Simulation summary

| Crystal | Space group | Method | Formation energy [eV per atom] |
|---|---|---|---|
| KIn₃As₂Se₂ | P4̄m2 | r2SCAN | -0.69 |